Calculated properties

| Formula | Symmetry | Method | Remark | Magnetization M [Bohr magnetons per atom] |
|---|---|---|---|---|
| Ti₄PbSiC₂ | P6̄m2 | r2SCAN | - | 0.0 |
| KBiTe | R3̄m | optB86b-vdW | - | 0.0 |
| CaZr5C3 | P21/m | r2SCAN | the magnetic order is undecided | 0.0 |
| Y2ReFe3 | P63/mmc | r2SCAN | - | 0.0 |
| Mn2VO6 | P42/mnm | r2SCAN+U | - | 0.8 |
| Li₂₅MnO₁₃ | C2/m | HSE06 | - | 0.1 |
| ZnHfMoO₆ | Pbcn | r2SCAN | - | 0.0 |
| YZrNi₂Si₂ | P6₃/mmc | r2SCAN | - | 0.0 |
| Cr₂InAs₃ | P1 | r2SCAN+rVV10 | the magnetic order is undecided | 0.0 |
| ScMg₃TiSb₄ | C2 | r2SCAN+rVV10 | - | 0.0 |
| SrTi₃Au₅ | P2₁/m | r2SCAN | - | 0.0 |
| Mn₂CuAl | P4/mmm | r2SCAN | - | 0.0 |